* intermetallic Nb2Rh4ZnHg [Cmmm, orthorhombic]: GGA-PBEsol polycrystalline longitudinal sound velocity 5.348 km s⁻¹, vt (polycrystal) 2.654 km s⁻¹, Debye temperature (elastic) 359.5 K
* Zn3HgS2Se2 [C2, monoclinic]: GGA-PBEsol polycrystalline longitudinal sound velocity 4.198 km s⁻¹, vt (polycrystal) 2.132 km s⁻¹, Debye temperature (elastic) 253.4 K
* Al7GaP3As4Sb [Pm]: PET-OMat-S+D3(BJ) (machine-learned potential) polycrystalline longitudinal sound velocity 5.948 km s⁻¹, vt (polycrystal) 3.321 km s⁻¹, Debye temperature (elastic) 389.9 K
* intermetallic TiOsIrAl [F-43m, cubic]: GGA-PBEsol polycrystalline longitudinal sound velocity 5.827 km s⁻¹, vt (polycrystal) 3.318 km s⁻¹, Debye temperature (elastic) 456.9 K
* intermetallic Sc4PdAu3Ag4 [Imm2, orthorhombic]: GGA-PBEsol polycrystalline longitudinal sound velocity 4.277 km s⁻¹, vt (polycrystal) 2.198 km s⁻¹, Debye temperature (elastic) 281.2 K
* InGa3BAs5 [Cm]: PET-MAD-S 1.6 (machine-learned potential) polycrystalline longitudinal sound velocity 4.872 km s⁻¹, vt (polycrystal) 2.866 km s⁻¹, Debye temperature (elastic) 339.1 K
* Ta2VRu3Co3Pt3 [P-1, triclinic]: GGA-PBEsol polycrystalline longitudinal sound velocity 5.825 km s⁻¹, vt (polycrystal) 3.323 km s⁻¹, Debye temperature (elastic) 462.9 K
* Hf2ZrTi3Nb3Ga3 [Cmm2]: GGA-PBEsol polycrystalline longitudinal sound velocity 4.708 km s⁻¹, vt (polycrystal) 2.287 km s⁻¹, Debye temperature (elastic) 295.0 K
* SnZrI4Cl2 [P-1, triclinic]: GGA-PBEsol polycrystalline longitudinal sound velocity 2.310 km s⁻¹, vt (polycrystal) 1.341 km s⁻¹, Debye temperature (elastic) 134.4 K
* intermetallic HfZn3 [Pm-3m, cubic]: PET-OMat-S (machine-learned potential) polycrystalline longitudinal sound velocity 3.664 km s⁻¹, vt (polycrystal) 1.461 km s⁻¹, Debye temperature (elastic) 193.4 K
* intermetallic WPdNi4 [F-43m, cubic]: SevenNet-0 (machine-learned potential) polycrystalline longitudinal sound velocity 5.134 km s⁻¹, vt (polycrystal) 2.535 km s⁻¹, Debye temperature (elastic) 369.8 K
* intermetallic BaCd2 [Fd-3m, cubic]: SevenNet-0 (machine-learned potential) polycrystalline longitudinal sound velocity 2.422 km s⁻¹, vt (polycrystal) 1.087 km s⁻¹, Debye temperature (elastic) 114.9 K
* MgZn5GeO8 [Immm]: GGA-PBEsol polycrystalline longitudinal sound velocity 6.451 km s⁻¹, vt (polycrystal) 3.333 km s⁻¹, Debye temperature (elastic) 512.7 K
* barium zirconium nitride (BaZrN2) [I-42d, tetragonal]: GGA-PBEsol polycrystalline longitudinal sound velocity 4.682 km s⁻¹, vt (polycrystal) 2.223 km s⁻¹, Debye temperature (elastic) 279.3 K
* sodium strontium antimonide (NaSrSb) [F-43m, cubic]: PET-MAD-S 1.6 (machine-learned potential) polycrystalline longitudinal sound velocity 3.614 km s⁻¹, vt (polycrystal) 2.043 km s⁻¹, Debye temperature (elastic) 203.4 K
* intermetallic CdLaYAl [F-43m, cubic]: MACE-MPA-0 (machine-learned potential) polycrystalline longitudinal sound velocity 3.913 km s⁻¹, vt (polycrystal) 2.165 km s⁻¹, Debye temperature (elastic) 239.2 K